Formula, System, Theory, Remark, Shortest edge of the pseudocubic cell [Å], Middle edge of the pseudocubic cell [Å], Longest edge of the pseudocubic cell [Å]
tetragonal (P42/nmc) HfO2 with Gd on 12.5% of the cation sites and compensating vacancies on 3.12% of the O sites, "clamped to the polar phase's (111) plane at 0% biaxial strain, in its own lowest orientation, one quasi-random Hf28Gd4O62 cell", PBEsol, "not checked against measurements; the tetragonal cell is distorted, and is tetragonal only on average", 5.122, 5.124, 5.126
"(Y, Mo) co-doped monoclinic ZrO₂ (P21/c) with 6.25% Y and 3.12% Mo on the cation sites", "fully relaxed, single Zr₂₉Y₂MoO₆₄ SQS", r2SCAN+rVV10, not checked against measurements, 5.137, 5.242, 5.295
non-polar orthorhombic (Pbcn) ZrO2 with Se on 3.12% of the anion sites, "σ = 0, Zr₃₂O₆₂Se₂ supercell", r2SCAN, not checked against measurements, 5.056, 5.257, 5.724
Ti-doped antipolar orthorhombic Pbca HfO₂ with 12.5% of the cation sites occupied by Ti, "coherent with the (001) plane of the polar phase at 0% biaxial strain, in its own most stable orientation, one SQS supercell (Hf₂₈Ti₄O₆₄)", PBEsol, not checked against measurements, 4.977, 5.001, 5.208
"La:HfO₂ in the antipolar Pbca phase, 12.5 cation% La, with compensating V_O on 3.12% of O sites", "coherent with the (001) plane of the polar phase at 0% biaxial strain, in its own most stable orientation, one SQS supercell (Hf₂₈La₄O₆₂)", LDA, not checked against measurements, 5.049, 5.087, 5.211
"Hf₀.₅Zr₀.₅O₂ in the antipolar orthorhombic phase, space group Pbca (No. 61)", "coherent with the (101) plane of the polar phase at -1% biaxial strain, in its own most stable orientation, one SQS supercell (Hf₁₆Zr₁₆O₆₄)", PBEsol, not checked against measurements, 4.984, 5.049, 5.226
"Gd:HfO₂ in the antipolar Pbca phase, 6.25 cation% Gd, with compensating V_O on 1.56% of O sites", "coherent with the (111) plane of the polar phase at -1% biaxial strain, in its own most stable orientation, one SQS supercell (Hf₃₀Gd₂O₆₃)", LDA, not checked against measurements, 4.978, 5.011, 5.163
"La,Nb:HfO₂, orthorhombic Pbcn, 6.25% La + 6.25% Nb on cation sites", "coherent with the (001) plane of the polar phase at -2% biaxial strain, in its own most stable orientation, one SQS supercell (Hf₂₈La₂Nb₂O₆₄)", r2SCAN, not checked against measurements, 4.969, 5.171, 5.747
"Hf₀.₇₅Zr₀.₂₅O₂ in the tetragonal P42/nmc structure with Sc replacing 12.5% of the cations, charge-balanced by vacancies on 3.12% of the O sites", "fully relaxed, single Hf₂₁Zr₇Sc₄O₆₂ SQS", r2SCAN, not checked against measurements, 5.075, 5.078, 5.152
"Y:HfO₂ in the antipolar Pbca phase, 12.5 cation% Y, with compensating V_O on 3.12% of O sites", "coherent with the (001) plane of the polar phase at +2% biaxial strain, in its own most stable orientation, one SQS supercell (Hf₂₈Y₄O₆₂)", PBEsol, not checked against measurements, 4.978, 5.156, 5.344
"(Sc, V) co-doped monoclinic Hf₀.₅Zr₀.₅O₂ (P21/c) with 9.38% Sc and 9.38% V on the cation sites", "fully relaxed, single Hf₁₃Zr₁₃Sc₃V₃O₆₄ SQS", r2SCAN, not checked against measurements, 5.104, 5.137, 5.345
"tetragonal (P42/nmc) HfO2 with Sr on 3.12% of the cation sites, compensating vacancies on 1.56% of the O sites and uncompensated vacancies on 1.56% of the O sites", "stress-free, one quasi-random Hf31SrO62 cell", r2SCAN, "not checked against measurements; the tetragonal cell is distorted, and is tetragonal only on average", 5.091, 5.093, 5.164
Ti-doped antipolar orthorhombic Pbca ZrO₂ with 12.5% of the cation sites occupied by Ti, "coherent with the (001) plane of the polar phase at +2% biaxial strain, in its own most stable orientation, one SQS supercell (Zr₂₈Ti₄O₆₄)", r2SCAN, not checked against measurements, 4.912, 5.130, 5.401
"HfO₂ (orthorhombic, Pbcn, non-polar) with 3.12% of the cations replaced by Ca, 1.56% of the O sites emptied to compensate and 3.12% of the O sites left vacant uncompensated", "fully relaxed, single Hf₃₁CaO₆₁ SQS", PBEsol, not checked against measurements, 4.923, 5.190, 5.671
"Hf₀.₅Zr₀.₅O₂ in the tetragonal P42/nmc structure with Ho replacing 12.5% of the cations, charge-balanced by vacancies on 3.12% of the O sites", "fully relaxed, single Hf₁₄Zr₁₄Ho₄O₆₂ SQS", r2SCAN, not checked against measurements, 5.122, 5.125, 5.174
"nitrogen-doped polar orthorhombic ZrO₂ (space group Pca2_1), N on 3.12% of anion sites, compensating V_O on 1.56% of O sites", "epitaxially constrained to the polar phase's +2% biaxially strained (111) plane, in its own most stable orientation, Zr₃₂O₆₁N₂ cell", r2SCAN, not checked against measurements, 5.121, 5.139, 5.328
"cerium-doped HfO₂ in the polar Pca2_1 phase, Ce on 6.25% of cation sites", "coherent with the (001) plane of the polar phase at +3% biaxial strain, in its own most stable orientation, one SQS supercell (Hf₃₀Ce₂O₆₄)", LDA, not checked against measurements, 4.904, 5.156, 5.356
"substoichiometric antipolar Pbca HfO₂ missing 3.12% of its oxygen atoms, with the vacancies uncompensated", "epitaxially constrained to the polar phase's +2% biaxially strained (111) plane, in its own most stable orientation, Hf₃₂O₆₂ cell", r2SCAN, not checked against measurements, 5.061, 5.081, 5.277
"(Y, W) co-doped monoclinic ZrO₂ (P21/c) with 6.25% Y and 3.12% W on the cation sites", "fully relaxed, single Zr₂₉Y₂WO₆₄ SQS", HSE06, not checked against measurements, 5.162, 5.203, 5.338
"Al:Hf₀.₅Zr₀.₅O₂ in the antipolar Pbca phase, 6.25 cation% Al, with compensating V_O on 1.56% of O sites", "coherent with the (001) plane of the polar phase at +1% biaxial strain, in its own most stable orientation, one SQS supercell (Hf₁₅Zr₁₅Al₂O₆₃)", r2SCAN, not checked against measurements, 4.971, 5.080, 5.313
polar orthorhombic (Pca21) Hf0.5Zr0.5O2 with Gd on 12.5% of the cation sites and compensating vacancies on 3.12% of the O sites, "clamped to the polar phase's (001) plane at +2% biaxial strain, in its own lowest orientation, one quasi-random Hf14Zr14Gd4O62 cell", LDA, not checked against measurements, 4.982, 5.144, 5.310
"(Ga, P) co-doped monoclinic Hf₀.₅Zr₀.₅O₂ (P21/c) with 6.25% Ga and 6.25% P on the cation sites", "fully relaxed, single Hf₁₄Zr₁₄Ga₂P₂O₆₄ SQS", PBEsol, not checked against measurements, 5.101, 5.140, 5.333
antipolar orthorhombic (Pbca) Hf0.5Zr0.5O2 with Ta on 12.5% of the cation sites and N on 6.25% of the anion sites, "stress-free, one quasi-random Hf14Zr14Ta4O60N4 cell", r2SCAN+rVV10, not checked against measurements, 4.993, 5.058, 5.224
P42/nmc tetragonal Hf₀.₅Zr₀.₅O₂ containing 6.25% tin on the metal sites, "coherent with the (111) plane of the polar phase at +2% biaxial strain, in its own most stable orientation, one SQS supercell (Hf₁₅Zr₁₅Sn₂O₆₄)", r2SCAN, "not checked against measurements; the tetragonal cell is distorted, and is tetragonal only on average", 5.097, 5.113, 5.267